First-principles data

Within DD-r²SCAN, chromium on the cadmium site in sphalerite-type cadmium telluride (net spin 4 μB at charge 0 and 5 μB at charge -1) (remark: such values missed their lab check) is found to have a 0 K emission peak width (FWHM) for capture of a CBM electron by the 0 charge state of 0.10 eV.
Within DD-r²SCAN, a complex of a substitutional sulfur atom and a substitutional tin atom in diamond-cubic germanium (net spin 0 μB at charge +2 and 1 μB at charge +1) (remark: such values missed their lab check) is found to have a 0 K emission peak width (FWHM) for capture of a CBM electron by the +2 charge state of 0.05 eV and a PL band width W(0 K) for hole capture by the +1 state of 0.06 eV.
A vacant aluminum site in theta-alumina (on the Al site with 4 O neighbours at a mean 1.77 Å, net spin 2 μB at charge -1 and 1 μB at charge -2, in a metastable form at charge -2) was studied in DFT-r2SCAN (remark: such values missed their lab check), where its 0 K emission peak width (FWHM) for capture of a CBM electron by the -1 charge state equals 0.62 eV and its PL band width W(0 K) for hole capture by the -2 state equals 0.57 eV.
N on O's site in monoclinic ZrO2 (space group P21/c) (on the O site with 3 Zr neighbours at a mean 2.09 Å, net spin 0 μB at charge +3 and 1 μB at charge +2, in a metastable form at charge +3) was studied in DFT-r2SCAN (remark: one charge is never the lowest (negative U); a lower electronic state was found; such values missed their lab check), where its 0 K emission peak width (FWHM) for capture of a CBM electron by the +3 charge state equals 0.58 eV.